First-principles data

With r2SCAN+rVV10, we obtain for a free-standing (110) film of 6 cation layers cut from tetragonal (P42/nmc) ZrO2 (indexed on a 3.6 × 3.6 × 5.2 Å cell, with 2 × (O replaced by 2 F) on each face per 26 Å² cell) (remark: not checked against measurements; it may have no barrier to the lower form; only metastable) an out-of-plane distance between metal-ion layers 1 and 2, numbered from the termination with the higher vacuum level of 2.676 angstrom, an out-of-plane distance between metal-ion layers 2 and 3, numbered from the termination with the higher vacuum level of 2.496 angstrom, an out-of-plane distance between metal-ion layers 3 and 4, numbered from the termination with the higher vacuum level of 2.574 angstrom, an out-of-plane distance between metal-ion layers 4 and 5, numbered from the termination with the higher vacuum level of 2.477 angstrom and an out-of-plane distance between metal-ion layers 5 and 6, numbered from the termination with the higher vacuum level of 2.752 angstrom.
Calculations on a free-standing (100) slab of polar orthorhombic (Pca21) HfO2 with 6 cation layers (polar axis c, bare) with r2SCAN+rVV10 (remark: not checked against measurements) yield a cation interlayer distance d_1,2, counted from the surface and averaged over the two sides of the slab of 2.649 angstrom, a cation interlayer distance d_2,3, counted from the surface and averaged over the two sides of the slab of 2.636 angstrom and a cation interlayer distance d_3,4, counted from the surface and averaged over the two sides of the slab of 2.628 angstrom.
With r2SCAN+rVV10, we obtain for an m-Hf0.5Zr0.5O2 (110) slab in vacuum (P21/c, 6 cation layers) (Hf and Zr in alternate planes, bare) (remark: not checked against measurements) a cation interlayer distance d_1,2, counted from the surface and averaged over the two sides of the slab of 1.249 angstrom, a cation interlayer distance d_2,3, counted from the surface and averaged over the two sides of the slab of 2.293 angstrom and a cation interlayer distance d_3,4, counted from the surface and averaged over the two sides of the slab of 1.380 angstrom.